First-principles data

Crystal & Symmetry & System & Method & Remark & Result \\
\hline
Mo$_{2}$RhV & P4/mmm, #123 & - & PET-OMat-S (machine-learned potential) & - & cell volume per atom 14.7 Å³/atom \\
CHf$_{2}$N$_{2}$Zr & I4mm, #107 & - & MS2 & doubtful: it includes the strain energy of another functional's geometry & formation energy -1.62 eV atom⁻¹ \\
SSeZr & Pmn2$_{1}$, #31 & - & rVV10 & - & cell volume per atom 25.0 Å³/atom \\
Rb2SCl6 & Fm-3m & +1% uniaxial strain along [111], other dimensions held & HSE06+BSE & - & E$_{B}$ of the lowest-lying direct exciton 1.066 eV; energy of the lowest optically active exciton 2.398 eV \\
Mo$_{7}$Nb & P4/mmm, #123 & - & AM05 & - & DOS within ~0.2 eV of E$_{F}$ 0.515 states/eV per atom \\
CdPtSc & I4mm, #107 & - & AM05 & - & DOS within ~0.2 eV of E$_{F}$ 0.318 states/eV per atom; average band velocity magnitude at E$_{F}$ 5.495 10⁵ m/s \\
Ga$_{2}$Hf & Cmcm, #63 & - & HSE06 & without LO-TO splitting & top zone-centre optical mode 228 1/cm \\
Ag$_{2}$GaInO$_{4}$ & Pmma, #51 & - & r2SCAN & - & formation energy -1.30 eV atom⁻¹ \\
Al$_{4}$Au$_{4}$Hf$_{3}$Zr & Imm2, #44 & - & r2SCAN & doubtful: the cells may differ in a second way, such as a distortion that only some of them made, so their differences needn't come from the stated change & mean nearest-neighbour distance 2.693 Å \\
TaMoSe2Te2 & P3m1 & +1.6% biaxial strain in the (0001) plane, other dimensions held & rVV10 & - & DOS within ~0.2 eV of E$_{F}$ 0.539 states/eV per atom; total energy per atom referenced to zero strain 6.145 meV atom⁻¹; mean in-plane stress (negative in compression) 2.421 GPa \\
SrCaAgBi & F-43m & - & B3PW91 & doubtful & computed band gap 0.58 eV \\
InMgZn & F$\bar{4}$3m, #216 & constrained to the MgAuIn lattice & HSE06 & - & DOS within ~0.2 eV of E$_{F}$ 0.299 states/eV per atom; average band velocity magnitude at E$_{F}$ 12.34 10⁵ m/s \\
HgN$_{2}$ & C2/m, #12 & - & LDA & doubtful: it includes the strain energy of another functional's geometry & formation energy 0.12 eV atom⁻¹ \\
Mg$_{2}$Pb$_{5}$S$_{5}$Se$_{2}$ & R3m, #160 & - & r2SCAN & - & electron band mass 0.31 mₑ \\
TlAu2Sb & R-3m & - & HSE06 & - & DOS within ~0.2 eV of E$_{F}$ 0.405 states/eV per atom; average band velocity magnitude at E$_{F}$ 10.89 10⁵ m/s \\
CuTa$_{2}$ & I4/mcm, #140 & - & HSE06 & - & computed band gap 0.00 eV \\